First-principles data

With DFT-LDA, we obtain for rhombohedral LaO6Sc3 [No. 148] a calculated Eg of 3.93 eV.
Calculations on rock-salt silver chloride (+1.6% strain applied along the [111] axis) with GFN1-xTB (tight binding) yield a calculated Eg of 1.85 eV. Measurements on unstrained AgCl (Fm-3m) find a band gap of 3.27 eV (indirect).